According to DFT-LDA, Cu$_{4}$Pt (space group R-3m) has a calculated bandgap of 0.00 eV.
According to DFT (PBE), Sn$_{8}$AuPd (space group C222) has an E$_{f}$ of -0.15 eV per atom.
At the DFT (PBEsol) level, TiNbO4 (space group P-4m2) shows a volume per atom of 10.1 Å3/atom.
According to DFT-LDA, Cd$_{3}$SeTe$_{2}$ (space group P3m1) (pressure: 3 GPa) has a volume strain ε$_{V}$ of -5.219 %.
At the PBE+D3 level, PbSn$_{3}$Ga$_{4}$ (space group I-42m) (remark: doubtful: it includes the strain energy of another functional's geometry) shows an E$_{f}$ of 0.08 eV per atom.
At the DFT (PBE) level, MgZnF4 (space group P-421m) (+1% biaxial strain in the (001) plane) shows a ΔE vs. the undeformed cell of 0.827 meV per atom and a ⟨σ$_{∥}$⟩ (tension positive) of 1.406 GPa.
At the DFT (PBE) level, PtCoFe$_{2}$ (space group Cmcm) shows a magnetization M of 1.87 Bohr magnetons per atom.
At the DFT (PBE) level, molybdenum monocarbide (MoC) (space group P6$_{3}$mc) (remark: doubtful: it includes the strain energy of another functional's geometry) shows a ΔE (vs. P3m1 phase) of -55.51 meV per atom.
According to PET-MAD-S 1.6+D3(BJ) (machine-learned potential), CdMgSSe (space group R3m) has a volume per atom of 25.3 Å3/atom.
According to CHGNet 0.3.0+D3(BJ) (machine-learned potential), ZnMg$_{2}$CdTe$_{4}$ (space group P-42m) (+2% uniaxial strain parallel to [100]) has a ΔE vs. the undeformed cell of 0.269 meV per atom and an axial stress under uniaxial loading (tensile positive) of 0.135 GPa.
At the DFT (PBE) level, InLi (space group Pm-3m) shows a Poisson's ratio (Voigt–Reuss–Hill average) of 0.260.
According to PET-MAD-S 1.6 (machine-learned potential), HgLu (space group Pm-3m) (keeping the LuAu lattice) (remark: without LO-TO splitting) has a top zone-centre optical mode of 106 1/cm.